Calculated properties

DFT (r2SCAN) gives Cs2HgPdF6 (cesium mercury palladium fluoride) in #123 an E_form of -2.17 eV atom⁻¹.
DFT (r2SCAN) gives Mg2MnH7 in P42 a theoretical density of 2.52 g/cm^3, a signed distance to the hull of all other phases (positive above) of -5 meV per atom and a cohesive energy per atom of 2.52 eV atom⁻¹.
Experiment gives Rb2S (Fm-3m) a cohesive energy of 2.75 eV per atom (heats of formation). Experiment gives Rb2S (cubic, Fm-3m) a density of 2.91 g/cm³ (298 K). r2SCAN+rVV10 gives Rb2S (rubidium sulfide) in #189 a theoretical density of 3.30 g/cm^3, a signed distance to the hull of all other phases (positive above) of 5 meV per atom and a cohesive energy per atom of 2.80 eV atom⁻¹.
When Fe2O3(H2O) (phase not stated) is measured, the formation enthalpy is -1118.8 kJ/mol, or -1.4494 eV/atom (298 K). r2SCAN+U+rVV10 gives FeO(OH) in #160 an E_form of -1.44 eV atom⁻¹.
r2SCAN+U gives KMnSbO4 in P4/nmm an E_form of -1.82 eV atom⁻¹.
DFT-PBE gives bialkali antimonide CsK2Sb a theoretical density of 3.30 g/cm^3, a signed distance to the hull of all other phases (positive above) of 5 meV per atom and a cohesive energy per atom of 1.69 eV atom⁻¹.
DFT (r2SCAN) predicts that BaBe(BF4)F3 in P21 has a theoretical smallest direct band-gap energy E_g,dir of 9.13 eV.
r2SCAN+U gives K2Ni2(SeO3)3 in #160 a theoretical density of 4.20 g/cm^3 and a signed distance to the hull of all other phases (positive above) of 5 meV per atom.